With SevenNet-l3i5 (machine-learned potential), we obtain for the neutral Ag self-interstitial in Mg₅LaAg₄ (space group P4/mmm) (vs. pure elements, 40 atoms/cell) (remark: doubtful: it relaxed to a cell whose proportions differ from the given one's by over 8%) a ΔE_f of 1.08 eV.

With PBEsol, we obtain for neutral interstitial O in Zr₄SnPN₂ (space group P6̄m2) (vs. pure elements, 32 atoms/cell) a ΔE_f of -2.38 eV.

Calculations on the neutral Se self-interstitial in Sr₂Cu₂ZrSe₅ (space group C2/m) (vs. pure elements, 30 atoms/cell) with optB88-vdW (remark: doubtful: it includes the strain energy of another functional's geometry) yield a ΔE_f of 1.55 eV.

Calculations on neutral interstitial H in YZr₃N₄ (space group Cmmm) (vs. pure elements, 32 atoms/cell) with SevenNet-0 (machine-learned potential) yield a ΔE_f of 0.44 eV.

With optB88-vdW, we obtain for neutral antisite Nb on the W sublattice in Nb₂VWC₃ (space group R3m) (vs. pure elements, 28 atoms/cell) (remark: doubtful: it includes the strain energy of another functional's geometry) a ΔE_f of -1.57 eV.

Calculations on neutral antisite Br on the As sublattice in Zn₃AsBr₂I (space group Pm) (vs. pure elements, 28 atoms/cell) with LDA yield a ΔE_f of 0.66 eV.

Calculations on neutral interstitial H in La₂Pd₃AlSi₄ (space group P4̄m2) (vs. pure elements, 40 atoms/cell) with r2SCAN-L (remark: doubtful: it includes the strain energy of another functional's geometry) yield a ΔE_f of 0.54 eV.

With r2SCAN+D3(BJ), we obtain for a neutral vanadium monovacancy in Hf₂VS₄Se₂ (space group P3̄m1) (vs. pure elements, 36 atoms/cell) a ΔE_f of 4.50 eV.

Calculations on a neutral Ge monovacancy in NaInGe (space group F4̄3m) (vs. pure elements, 24 atoms/cell) with r2SCAN+SOC yield a ΔE_f of 0.79 eV.

Calculations on a neutral As monovacancy (site 3 of 5) in Ga₄BAs₅ (space group R3m) (vs. pure elements, 70 atoms/cell) with HSE06 (remark: doubtful: it includes the strain energy of another functional's geometry) yield a ΔE_f of 3.48 eV.

With MACE-MPA-0 (machine-learned potential), we obtain for neutral antisite Sc on the La sublattice in LaScAgGa (space group F4̄3m) (vs. pure elements, 32 atoms/cell) a ΔE_f of -0.20 eV.

With SCAN+rVV10, we obtain for a neutral Sn monovacancy (site 2 of 2) in ordered Sn₀.₂₅Si₀.₇₅ (space group P1) (Sn-rich limit, 32-atom supercell) (remark: doubtful: it includes the strain energy of another functional's geometry) a ΔE_f of 3.65 eV.

Calculations on a neutral In vacancy in In4Sn5 (space group I4/mmm) (27-atom cell, In-rich) with HSE06 (remark: doubtful: it includes the strain energy of another functional's geometry) yield a ΔE_f of 0.36 eV.

Calculations on neutral interstitial Cu in Rb₂CdCl₂Br₂ (space group I4/mmm) (vs. pure elements, 35 atoms/cell) with r²SCAN yield a ΔE_f of 2.37 eV.

Calculations on a neutral Nb monovacancy in LaNb₂Al₄ (space group I4/mmm) (vs. pure elements, 28 atoms/cell) with PET-OMat-S (machine-learned potential) yield a ΔE_f of 2.44 eV.

With HSE06, we obtain for a neutral Al monovacancy (site 2 of 5) in InGaAl₅P₇ (space group R3m) (vs. pure elements, 42 atoms/cell) (remark: doubtful: it includes the strain energy of another functional's geometry) a ΔE_f of 3.95 eV.

With r²SCAN, we obtain for a neutral N vacancy (site 1 of 4) in V3W3N4 (space group P4mm) (40-atom cell, from the pure elements) a ΔE_f of 2.12 eV.

With PBEsol, we obtain for a neutral Mg monovacancy (next to 12 Mg) in Mg₁₄NbGa (space group P6̄m2) (vs. pure elements, 32 atoms/cell) a ΔE_f of 0.60 eV.

With LDA, we obtain for the neutral Zr self-interstitial in Zr₄GaSi (space group I422) (vs. pure elements, 24 atoms/cell) (remark: doubtful: it includes the strain energy of another functional's geometry) a ΔE_f of 3.65 eV.

Calculations on a neutral N monovacancy (site 1 of 8) in ordered YSc₀.₇₅In₀.₂₅N₂ (space group R3m) (vs. pure elements, 48 atoms/cell) with r2SCAN+SOC (remark: doubtful: it includes the strain energy of another functional's geometry) yield a ΔE_f of 2.46 eV.

With r²SCAN, we obtain for a neutral Si monovacancy (site 5 of 7) in GeSi₁₃ (space group Imm2) (Ge-rich limit, 70-atom supercell) a ΔE_f of 3.80 eV.

Calculations on neutral antisite Pd on the Au sublattice (site 2 of 2) in PdAu₄Ag₅ (space group P4/mmm) (vs. pure elements, 40 atoms/cell) with r2SCAN+SOC (remark: doubtful: it includes the strain energy of another functional's geometry) yield a ΔE_f of -0.20 eV.

Calculations on neutral antisite P on the Sb sublattice in ordered In₀.₅Al₀.₅P₀.₅Sb₀.₅ (space group P3m1) (vs. pure elements, 36 atoms/cell) with PET-OMat-S (machine-learned potential) yield a ΔE_f of -0.79 eV.

Calculations on a neutral Hg monovacancy (site 2 of 3) in ordered Hg₀.₅Zn₀.₅S₀.₅Se₀.₅ (space group Cm) (vs. pure elements, 48 atoms/cell) with vdW-DF2 (remark: doubtful: it includes the strain energy of another functional's geometry) yield a ΔE_f of -0.90 eV.